{"compound": "monoclinic hafnium oxide", "space_group": "No. 14", "system": "vanadium dopant on a Hf site, charge -1, spin 1, about C1 symmetry, nucleus: Hf with 7 O at 2.04 to 2.25 Å, 3.4 Å from the atom with the most spin", "method": "DFT-HSE06", "remark": "hardly checked against measurements for such a metal; the isotropic part lacks core polarization", "isotropic component of the ¹⁷⁷Hf hyperfine tensor [MHz]": 2.54, "¹⁷⁷Hf dipolar HFC A_dip (A∥ = A_iso + 2A_dip) [MHz]": 0.14}
{"compound": "HfZrO4", "space_group": "Pc", "system": "Si on Hf's site next to W on Hf's site, polar orthorhombic phase, Hf and Zr in alternate (001) planes, charge 0, spin 1, about C1 symmetry, nucleus: Hf with 7 O at 2.03 to 2.30 Å, 3.74 Å from the atom with the most spin", "method": "PBEsol on HSE06 geometries", "remark": "hardly checked against measurements for such a metal; the isotropic part lacks core polarization", "isotropic component of the ¹⁷⁷Hf hyperfine tensor [MHz]": 3.56, "¹⁷⁷Hf dipolar HFC A_dip (A∥ = A_iso + 2A_dip) [MHz]": 0.36}